Simulation summary

Task: estimate the r²SCAN result for Li2MnZrS4 (space group P2/m).
Answer: minimum Zr–S interatomic distance 2.55 Å, minimum Mn–S interatomic distance 2.57 Å and minimum Li–S interatomic distance 2.59 Å

Task: estimate the r²SCAN result for Sc2AuGa (space group Fm-3m).
Answer: ⟨q_Bader⟩(Sc) 1.56 e, ⟨q_Bader⟩(Au) -1.87 e and ⟨q_Bader⟩(Ga) -1.25 e

Task: estimate the r²SCAN result for Fe2Co (space group C2/m).
Answer: ⟨q_Bader⟩(Fe) 0.10 e and ⟨q_Bader⟩(Co) -0.19 e

Q: What does r²SCAN give for monoclinic europium orthoniobate?
A: The bulk-to-shear modulus ratio is 2.30, the vl is 5.67 km s⁻¹, the shear-wave speed cs is 2.97 km s⁻¹, the vm is 3.33 km s⁻¹, the Debye temperature θD is 424 K and the minimal lattice thermal conductivity (k_min) is 1.2 W m-1 K-1.

Task: estimate the r²SCAN result for ZrFe4Ga (space group F-43m).
Answer: Vzz(Zr) 0.00 ×10²¹ V/m², Vzz(Fe) -8.31 ×10²¹ V/m², EFG asymmetry parameter η at the Fe site 0.00 and Vzz(Ga) 0.00 ×10²¹ V/m²

Task: estimate the r²SCAN result for Fe5Co3 (space group P4/mmm).
Answer: real part of the dielectric function at 633 nm -1.8 and Im(ε) at 633 nm 17

Q: What does r²SCAN give for La4Ir2Cu (space group C2/m)?
A: The CIE 1976 lightness is 73, the CIE a* is 4, the b* is 7 and the CIE 1976 a,b chroma is 8.

Q: What does r2SCAN+U give for CuMn2(PO4)2 (space group P-1)?
A: The effective mass of electrons at an angle of 16° to the crystallographic b axis is 4.5 m0 and the electron effective mass at 16° from the normal to the bc plane is 6.9 m0.

Task: estimate the r²SCAN result for Sc8C3N (space group R-3m).
Answer: plasma frequency ωp 2.27 eV, rms band velocity at the Fermi level 2.95 ×10⁵ m/s, resistivity–mean free path product (ρλ) 28.5 ×10⁻¹⁶ Ω m², minimum plasma frequency 1.14 eV, ħω_p (max) 2.66 eV and ρλ along the most favorable axis 20.8 ×10⁻¹⁶ Ω m²

Q: What does r2SCAN+U give for Lu3U2O10 (space group C2/m)?
A: The electron DOS mass mde is 3.4 m0, the Nc at 300 K is 1.5e+20 per cm³, the ΔE to next CB (same spin) is 0.55 eV, the energy offset to the CBM of the other spin channel is 0.94 eV, the effective mass (holes) is 8.5 m0 and the m*_DOS,h is 12 m0.

Task: estimate the HSE06 result for ilmenite sodium bismuthate (space group R-3).
Answer: theoretical band gap 2.65 eV
Measurements on it find a band gap of 2.53 eV.

Task: estimate the r2SCAN+rVV10 result for Cs2LiVS4 (space group Fddd).
Answer: ⟨q_Bader⟩(Cs) 0.83 e, ⟨q_Bader⟩(Li) 0.87 e, ⟨q_Bader⟩(V) 1.61 e and ⟨q_Bader⟩(S) -1.03 e

Q: What does r²SCAN give for ternary skutterudite Ge3Ir2Se3 (space group R-3)?
A: The average volume per atom is 19.9 Å³ per atom.

Task: estimate the r²SCAN result for Mg3Ga2 (space group Immm).
Answer: imaginary part of the dielectric constant due to interband transitions at 0.5 eV 48, imaginary part of the dielectric constant due to interband transitions at 0.75 eV 20, imaginary part of the dielectric constant due to interband transitions at 1 eV 19, imaginary part of the dielectric constant due to interband transitions at 1.25 eV 13, imaginary part of the dielectric constant due to interband transitions at 1.5 eV 21 and imaginary part of the dielectric constant due to interband transitions at 2 eV 42

Q: What does r²SCAN give for Y2CrS4 (space group Pca2_1)?
A: The average electron effective mass is 0.68 m0.

Q: What does r²SCAN give for Na2ZnSiS4 (space group I-4)?
A: The theoretical min. direct gap is 3.91 eV.

Q: What does r2SCAN+rVV10 give for Ba6PdSb2 (space group P-62m)?
A: The theoretical band gap is 0.00 eV.

Q: What does r²SCAN give for ordered LiHf0.5Zr0.5ON (space group P4/mmm)?
A: The energy above the ground-state hull is 43 meV per atom, the cohesive energy Ec is 6.13 eV atom⁻¹, the ρ is 6.86 g/cm^3 and the heat of formation with spin-orbit effects included is -2.320 eV atom⁻¹.

Task: estimate the r²SCAN result for Ti3Cu4Zn (space group P4/mmm).
Answer: magnetization M 0.30 Bohr magnetons per atom

Q: What does r²SCAN give for CsPd2Hg (space group R-3m)?
A: The plasma frequency ωp is 4.75 eV, the rms band velocity at the Fermi level is 9.52 ×10⁵ m/s, the resistivity–mean free path product (ρλ) is 20.9 ×10⁻¹⁶ Ω m², the minimum plasma frequency is 1.64 eV, the ħω_p (max) is 5.70 eV and the ρλ along the most favorable axis is 14.6 ×10⁻¹⁶ Ω m².

Task: estimate the r²SCAN result for Y2AgCuO4 (space group P-6m2).
Answer: rate of change of the band gap with pressure 28.9 meV/GPa, theoretical change in band gap per unit volumetric strain -3.42 eV, theoretical direct-gap volume deformation potential aV -4.15 eV and bulk modulus (K) 118 GPa

Q: What does r²SCAN give for Zr5SbAs2 (space group I4/mcm)?
A: The Zr 4d contribution to N(EF) in states per eV per Zr atom is 0.62, the Sb 5s contribution to N(EF) in states per eV per Sb atom is 0.007, the Sb 5p contribution to N(EF) in states per eV per Sb atom is 0.051, the As 4s contribution to N(EF) in states per eV per As atom is 0.007 and the As 4p contribution to N(EF) in states per eV per As atom is 0.064.

Q: What does r2SCAN+rVV10 give for potassium tritelluride (space group Pnma)?
A: The average Bader volume per K atom is 22.6 Å3 and the average Bader volume per Te atom is 46.2 Å3.

Q: What does r2SCAN+U+rVV10 give for CuMg5Cl12 (space group C2/m)?
A: The ⟨q_Bader⟩(Cu) is 1.04 e, the ⟨q_Bader⟩(Mg) is 1.74 e and the ⟨q_Bader⟩(Cl) is -0.81 e.